Calculated properties

Q: What does r2SCAN ΔSCF on r2SCAN+rVV10 geometries give for a C atom (in C5H5FeO3; bonded to H, 2 C and Fe; one of 3 alike) of the adsorbed product of the step O-Fe(C5H5)* + O3 → O-Fe(C5H5O3)* (earlier: FeCp2 binds at O-H and loses Cp as CpH) on α-cristobalite SiO2(101) with 4.9 single silanols per nm² (coverage 0.61 per nm²) (remark: its lab check passed, but had no case like this; the product may have lower forms; less sure, as electrons probably drifted into a level that the hole pulls down)?
A: The C 1s core ionization energy (relative to the vacuum level of the surface with no adsorbate, calibrated using one experimental peak) is 290.18 eV.

Task: estimate the hybrid DFT (HSE06) result for F on O's site next to Y on Zr's site in ZrSiO4 (space group I41/amd) (in its lowest form at each charge) (remark: not checked against measurements).
Answer: formation energy relative to the unstrained crystal at -1.5% hydrostatic volume strain, defect charge 0 174 meV, formation energy relative to the unstrained crystal at +1.5% hydrostatic volume strain, defect charge 0 -173 meV, ΔE_form (-2% biaxial strain, (001) plane, q = 0) 285 meV, ΔE_form (+2% biaxial strain, (001) plane, q = 0) -248 meV, ΔE_form (-1% strain, uniaxial stress ∥ [100], q = 0, most stable orientation) 50 meV and ΔE_form (+1% strain, uniaxial stress ∥ [100], q = 0, most stable orientation) -78 meV

Q: What does DFT (r2SCAN) give for the Ca_Ga–Be_Ga complex in beta-Ga2O3 (space group C2/m, no. 12) (charge 0, at a 6-fold site of Ga and a 4-fold site of Ga, C1 symmetry, local vibrational mode: the 2nd highest of 2, shared by the defect's O and Be) (remark: its lab check passed, but had no case like this)?
A: The harmonic vibrational frequency is 880 cm^-1, the harmonic frequency ω with the defect oxygen atom labeled as ¹⁸O instead of ¹⁶O is 869 cm^-1 and the ω_harm (¹⁶O → ¹⁸O at an O 1.51 Å from the defect O) is 866 cm^-1.

Task: estimate the HSE06 on r2SCAN geometries result for the recoil ejection of S from the surface of HfO2(-111) (monoclinic phase), bare surface modified by O → S exchange at 0.8 nm⁻² (T = 0 K, cell area A = 1.31 nm², outward recoil ⊥ surface, outermost S bound to 3 substrate Hf atoms) (remark: not checked against measurements).
Answer: vertical dissociation energy for removing a neutral sulfur atom at fixed geometry 7.71 eV

Q: What does rev-vdW-DF2 give for an ordered monolayer of the alcohol C12H26O (R-OH → RO* + H*, R = dodecyl, H* on a surface anion) on adsorbate-free wurtzite-structure ZnO(10-10) (remark: this kind of calculation missed its lab check; at one density or more, protons moved, so the layer isn't quite the equation's product)?
A: The surface density that minimises the energy per adsorbed molecule (2.98, 3.98 and 4.47 compared) is 3.98 molecules/nm².

Q: What does optB86b-vdW on r2SCAN geometries give for the point defect Cr_Si in hexagonal NbSi2 (space group P6222, no. 180) (chemical potentials bounded by the elemental phases or spontaneous vacancy formation, competing compounds not considered) (remark: not checked against measurements)?
A: The defect formation energy of dissolved Cr, Nb-rich chemical potentials, bulk Cr reference is 1.24 eV and the defect formation energy of dissolved Cr, Si-rich chemical potentials, bulk Cr reference is 2.04 eV.

Q: What does PBE0-D3(BJ) on r2SCAN+rVV10 geometries give for one triplet O2 molecule in Al2O3 (amorphous) (energetically preferred site in one glass model, centered 2.47 Å from the nearest atom of the unperturbed network, closest approach O–Al at 2.40 Å) (remark: not checked against measurements; a learned potential made the glass; the search can miss sites where the gas takes an electron or reacts)?
A: The E(host + dissolved gas) − E(host) − E(free gas) is 1.37 eV.

Task: estimate the DFT (r2SCAN) result for Pmc2₁ MgZnO2 with an Si-for-Mg substitution level of 3.12% (6.6×10²⁰ cm⁻³) (ordered alloy, periodic array of neutral dopants, at the undoped r2SCAN lattice, site symmetry m) (remark: not checked against measurements).
Answer: avg. NN bond length at the Si atom 1.665 angstrom, minimum nearest-neighbor bond length d_min of Si 1.664 angstrom, longest bond distance from Si to its first coordination shell 1.666 angstrom, displacement of the Si atom from its ideal lattice site 0.04 angstrom and mean nearest-neighbour distance at the substitution site in the pristine host 1.964 angstrom

Task: estimate the HSE06 on r2SCAN+rVV10 geometries result for wurtzite AlN with Zn on 8.33% of the cation sites and Ge on 8.33% of the cation sites (stress-free, one quasi-random Al40Zn4Ge4N48 cell) (remark: this method missed its lab check).
Answer: theoretical energy gap (counting any defect levels) 4.18 eV

Task: estimate the optB88-vdW//rev-vdW-DF2 result for Mo(N(CH3)2)4 adsorbed on Mo(321) precovered with 5.4 Si per nm² (1.67 nm² cell) (remark: the same calculation in rev-vdW-DF2 missed its lab check on clean surfaces; an adsorbed state may be short-lived; the clean surface was searched harder than the layer; it binds differently on the clean surface).
Answer: shift in adsorption energy vs. the clean surface (positive if weaker) 2.84 eV

Task: estimate the r2SCAN+rVV10//rev-vdW-DF2 result for the reaction Ni(Me-amd)2(g) + 3/5 Si2H6(g) → Ni(s) + 6/5 [CH3][N]1[SiH]2[N]([CH3])[C]12[CH3](g) + 4/5 C2H6(g) + 8/5 CH2NH(g) (Me-amd: N,N'-dimethylacetamidinate) (remark: this method missed its lab check, putting depositions too far uphill).
Answer: electronic energy of reaction 0.62 eV, reaction Gibbs energy at 200 °C with all gaseous species at partial pressures of 1 bar -0.87 eV, reaction Gibbs energy at 300 °C with all gaseous species at partial pressures of 1 bar -1.19 eV and reaction Gibbs energy at 400 °C with all gaseous species at partial pressures of 1 bar -1.50 eV

Task: estimate the PBEsol ΔSCF on r2SCAN+rVV10 geometries result for an I atom (bonded to 3 Ir of the surface) of reacted TiI4 (split into I3Ti (on Ir and O) and I (on Ir)) on Ir(111), with a quarter layer of O in fcc hollows (2×2) (coverage 0.98 per nm²) (remark: its lab check passed, but had no case like this; other products may be lower).
Answer: EB(I 3d5/2) (EF = 0, calibrated to one experimental line) 619.80 eV